At the r²SCAN level, SrNiSn$_3$ intermetallic (space group I4mm) shows a pressure shift rate of the highest-frequency vibrational mode of 7.1 cm-1/GPa, a Grüneisen parameter γ$_i$ of the highest-wavenumber mode of 2.13, a lowest mode Grüneisen parameter γ$_i$, excluding modes below 50 cm-1 of 1.2 and a B of 65 GPa.